First-principles data

At the rev-vdW-DF2 level, a parallel bilayer of H-WTe2 on ZrS2 sliding from AbC AbA to AbC BcB stacking (stacking listed bottom to top, anions in uppercase, layers strained to a common in-plane lattice constant) (remark: not checked against measurements; rough, as the gap is nearly or fully closed) shows a change in electrostatic potential difference across the slab (vacuum above minus vacuum below) of -59.3 mV and a switchable 2D polarization (half the absolute change in out-of-plane dipole moment per unit area) of 0.263 pC/m. At the HSE06-D3(BJ) on r2SCAN+rVV10 geometries level, a bilayer of GaSe-type GaInS2 (S-Ga-In-S from the bottom) on ZrS2 sliding from AbC AccA to AbC BaaB stacking (sites lettered from the bottom, anions in capitals, strained to a common lattice) (remark: not checked against measurements) shows a change in electrostatic potential difference across the slab (vacuum above minus vacuum below) of -19.0 mV and a switchable 2D polarization (half the absolute change in out-of-plane dipole moment per unit area) of 0.084 pC/m. At the HSE06-D3(BJ) on r2SCAN+rVV10 geometries level, a 0°-aligned GaSe bilayer with one layer shifting laterally from AbbA BccB to AbbA CaaC registry (-4% in-plane biaxial strain, sites labeled bottom to top, uppercase for anions and lowercase for cations) (remark: not checked against measurements) shows a change in electrostatic potential difference across the slab (vacuum above minus vacuum below) of 28.4 mV and a switchable 2D polarization (half the absolute change in out-of-plane dipole moment per unit area) of 0.126 pC/m.